Calculated properties

rev-vdW-DF2 predicts that the splitting of adsorbed SiHCl3 into adsorbed SiHCl2 and one chlorine adatom on Si-terminated NbSi2(10-12) with silicon predeposited at an areal density of 13.7 atoms/nm² (slab cell with a surface area of 1.53 nm²) (remark: the layer has a lower arrangement that the search missed) has a r(Cl···Si) of the scissile bond in the transition structure of 2.39 angstrom, an abs(ν_imag) at the TS, rigid slab of 168 cm^-1, a net adsorbate charge at the transition state from Bader analysis of -0.29 e and a ZPE(TS) − ZPE(reactant state) of -0.04 eV.